First-principles data

[r2SCAN on HSE06 geometries] diamond cubic silicon, Na–Pt defect pair (Na_i–Pt_Si), charge 0, spin 1/2, about C1 symmetry, nucleus: Pt with 4 Si at 2.32 to 2.38 Å and 1 Na at 2.67 Å, part of the defect and with the most spin (remark: transition-metal guests' couplings missed their lab check; the ground state is unsure; much of the isotropic part may be the PAW potential's error; the orbital term is left out, and may be large; in a test radical the isotropic part was over 25% off the all-electron value): isotropic hyperfine interaction a_iso with platinum-195 = -327 MHz